DFT results

With ωB97M-V//ωB97X-D3(BJ), we obtain for gaseous Bi(OtBu) (name: (tert-butoxo)bismuth) a Bi 6p contribution to the orbital occupied by the extra electron at the optimized anion geometry of 94 % and a root-mean-square radius of the excess electron's orbital at the optimized anion geometry of 2.1 angstrom.

Calculations on gaseous Bi(OMe) (name: methoxobismuth) with ωB97M-V//ωB97X-D3(BJ) yield a Bi 6p contribution to the orbital occupied by the extra electron at the optimized anion geometry of 96 % and a root-mean-square radius of the excess electron's orbital at the optimized anion geometry of 2.1 angstrom.